Simulation summary

MnV(P2O7)2 (P1, #1); r2SCAN+U and HSE06; largest shear thickness coupling k2 1.4 %; largest clamped film e31f 0.45 C/m²; largest harvesting figure 1.4 GPa